{"compound": "monoclinic Lu2O3", "space_group": "C2/m", "system": "(100) surface, 4.5 Å film", "method": "hybrid DFT (HSE06)", "average nearest-neighbor distance ⟨dNN⟩ [angstrom]": 2.140, "slab thickness d between the centres of the outermost atoms [angstrom]": 3.630, "minimum atomic pair distance r_min [angstrom]": 2.105}
{"compound": "tetragonal W₈V(110) slab", "space_group": "I4/mmm", "system": "film 19.9 angstroms in thickness", "method": "DFT (r2SCAN)", "average nearest-neighbor distance ⟨dNN⟩ [angstrom]": 2.689, "slab thickness d between the centres of the outermost atoms [angstrom]": 17.65, "minimum atomic pair distance r_min [angstrom]": 2.642}